Calculated properties

HSE06 predicts that neutral antisite germanium on the silicon sublattice (Ge(Si)) (site 4 of 4) in GeSi₂ in P-1 (24 atoms per supercell) (remark: doubtful: the step to a band edge, which was taken from another method's bands, may not hold here) has a theoretical largest energy gap near the Fermi level of 1.133 eV and a theoretical E_LUMO − E_HOMO of 1.133 eV.